amorphous In-Ga-Zn oxide (In:Ga:Zn = 5:1:6), Zn atom (bonded to 4 O; 3.40 Å from the defect) at an O vacancy (charge 0; the missing O was bonded to 2 In and 1 Ga; nearest metals Ga at 1.5 Å, In at 1.8 Å, Zn at 3.2 Å, In at 3.3 Å and Zn at 3.4 Å) | r²SCAN (remark: not checked against measurements; a learned potential made the glass; includes a lasting rearrangement of the glass; with the core hole its sign may differ) | initial-state Zn 1s binding-energy shift (relative to its element's mean in the defect-free film) -0.27 eV | initial-state Zn 1s binding-energy shift (relative to the same atom without the defect) -0.26 eV
one more CO adsorbate on a Mo(110) slab preloaded with 12.5 CO per nm², supercell area of 1.12 nm² | rev-vdW-DF2 | shortest bond from adsorbate C to surface Mo 2.03 Å | C-O bond length within the adsorbate 1.17 Å
gas-phase dissociative electron attachment e⁻ + Ir(MeCp)(cod) → Ir(cod)⁻ + MeCp, cod: 1,5-cyclooctadiene | PBE0-D3(BJ)//ωB97X-D3(BJ) (remark: not checked against measurements) | thermochemical threshold energy at 0 K 4.49 eV
SiH2I2 on Co/Si-terminated CoSi(100) | optB88-vdW//rev-vdW-DF2 (remark: the same calculation in rev-vdW-DF2 missed its lab check; an adsorbate has partly split; some starts fell apart, so it may be short-lived) | adsorption energy (negative if bound) -2.39 eV | formation energy (against HI(g), SiH4(g) and H2(g)) -3.76 eV
zinc-doped ZrO2 in the polar Pca2_1 phase, Zn on 9.38% of cation sites with compensating V_O on 4.69% of O sites, zero stress, one Zr29Zn3O61 SQS supercell, coherent switching, oxygen moving across the cation planes, Pbcm pathway | HSE06 on r2SCAN+rVV10 geometries (remark: not checked against measurements) | switching barrier 152.3 meV per formula unit
O3 adsorbed on fluorinated rutile TiO2(110), with 5.2 terminal F and 5.2 bridging F per nm², coverage 0.87 per nm², intact | r2SCAN+rVV10 (remark: the surface is metastable, as it has a lower form) | deformation energy of the surface 0.01 eV | deformation energy of the adsorbate 0.00 eV | interaction energy of the deformed adsorbate and surface -0.26 eV | nonlocal dispersion term of the adsorption energy -0.14 eV | zero-point energy change on adsorption 0.03 eV | highest harmonic wavenumber of the adsorbate 1241 cm-1
clean (010) face of orthorhombic NiSi (Pnma, shortest axis b), Cl atom (bonded to Ta; Cl-Ta 2.35 Å) of intact adsorbed TaCl5, surface coverage 0.89 nm⁻² | r2SCAN ΔSCF on r2SCAN+rVV10 geometries (remark: its lab check passed, but had no case like this; the thin slab distorts; the surface is metastable, as it has a lower form; at best metastable, as a reacted form is lower; a charge-transfer final state, so the main line may lie higher) | core-level Cl 2p3/2 binding energy (from the Fermi level, calibrated to one measured line) 198.09 eV
fluorinated monoclinic HfO2(-111), with 18.3 F per nm², etch step *HfF5 + HCl(g) → *HfF5-Cl + H (on 1 F) (HCl splitting its H-Cl bond), 1.31 nm² cell | ωB97M-V//r2SCAN+rVV10 (remark: not checked against measurements; other bonds change too; the product isn't quite the equation's; the surface is metastable, as it has a lower form) | reaction energy (from the separated reactants to the product) -0.08 eV
reaction CH3CH* + O* → CH3C* + OH* on the Ir(211) surface | r2SCAN+rVV10//rev-vdW-DF2 (remark: not checked against measurements) | reaction energy (each species adsorbed separately) -0.36 eV
amorphous In-Ga-Zn-O (In:Ga:Zn = 1:3:6), Zn atom (bonded to 5 O; 3.74 Å from the defect) at interstitial H (charge -1; as a hydroxyl; nearest metals Zn at 2.4 Å, Zn at 2.4 Å, Zn at 2.6 Å, Ga at 2.7 Å and Ga at 2.8 Å) | LAK on r2SCAN geometries (remark: such values missed their lab check; a learned potential made the glass; metals trap two of the electrons, and in HSE06 such forms are almost never as stable as charge +1; includes a lasting rearrangement of the glass) | quadrupole coupling C_Q of ⁶⁷Zn 11.3 MHz
gas-phase reaction AlH2(iBu) → AlH3 + Me2C=CH2 | ωB97M-V//PBE0-D3(BJ) (remark: not checked against measurements) | reaction enthalpy at 298 K 103.6 kJ/mol | Gibbs energy of reaction at 298 K and 1 bar 61 kJ/mol | Gibbs energy of reaction at 500 K and 1 bar 32 kJ/mol | Gibbs energy of reaction at 700 K and 1 bar 2 kJ/mol
a 5-layer stack of MoS2 in AbA CaC AcA CaC AbA stacking, sites lettered from the bottom, anions in capitals | optB86b-vdW (remark: not checked against measurements) | mean electrostatic potential at layer 2's atoms minus layer 1's (from the bottom) 65.0 mV | mean electrostatic potential at layer 3's atoms minus layer 2's (from the bottom) -0.1 mV | mean electrostatic potential at layer 4's atoms minus layer 3's (from the bottom) 0.1 mV | mean electrostatic potential at layer 5's atoms minus layer 4's (from the bottom) -65.0 mV